r2SCAN predicts that L12 ytterbium trialuminide has a density of states at the Fermi energy including spin-orbit interaction of 0.72 per eV per atom.

r2SCAN predicts that URh6In in P4/mmm has an average Bader volume of U of 16.0 Å^3, an average Bader volume of Rh of 15.6 Å^3 and an average Bader volume of In of 14.0 Å^3.